{"formula": "TiAgAl5", "sg": "P4/mmm", "xc": "PET-OMAD-S (machine-learned potential)", "remark": "doubtful: it relaxed to a cell whose proportions differ from the given one's by over 8%", "heat of formation [eV/atom]": -0.12}
{"formula": "Ba2TaS2Se2", "sg": "I4/mmm", "xc": "hybrid DFT (HSE06)", "heat of formation [eV/atom]": -1.78}
{"formula": "V2GeN", "sg": "P63/mmc", "xc": "PET-OMat-S (machine-learned potential)", "heat of formation [eV/atom]": -0.76}
{"formula": "layered lithium niobite", "xc": "DFT (LDA)", "remark": "doubtful: it includes the strain energy of another functional's geometry", "heat of formation [eV/atom]": -2.77}
{"formula": "TaTiSi", "sg": "Fmmm", "xc": "PET-OMat-S (machine-learned potential)", "heat of formation [eV/atom]": -0.64}
{"formula": "InGaAl3N5", "sg": "R3m", "xc": "DFT (PBEsol)", "heat of formation [eV/atom]": -0.96}
{"formula": "Ni3Zn3Ge", "sg": "R-3m", "xc": "DFT (r2SCAN)", "heat of formation [eV/atom]": -0.19}
{"formula": "LaCu4In", "sg": "Cmmm", "xc": "PET-OMAD-S (machine-learned potential)", "heat of formation [eV/atom]": -0.16}
{"formula": "Sr2ScNbO6", "sg": "R-3", "xc": "SevenNet-l3i5 (machine-learned potential)", "heat of formation [eV/atom]": -3.09}
{"formula": "Sc3Li2Zn", "sg": "P4/mmm", "xc": "hybrid DFT (HSE06)", "heat of formation [eV/atom]": 0.00}
{"formula": "InGa3P3As", "sg": "R3m", "xc": "DFT (PBEsol)", "heat of formation [eV/atom]": -0.30}
{"formula": "MgCd2SeTe2", "sg": "P3m1", "xc": "DFT (PBEsol)", "heat of formation [eV/atom]": -0.61}
{"formula": "La2Rh4Zn5In", "sg": "Cmmm", "xc": "hybrid DFT (HSE06)", "heat of formation [eV/atom]": -0.64}
{"formula": "ScBiO3", "sg": "R-3", "xc": "DFT (r2SCAN)", "heat of formation [eV/atom]": -2.48}
{"formula": "In2Sc2AlN5", "sg": "R3m", "xc": "DFT (r2SCAN)", "heat of formation [eV/atom]": -1.06}
{"formula": "Hf3PtS7Te", "sg": "R3m", "xc": "MS-PBEl", "heat of formation [eV/atom]": -1.07}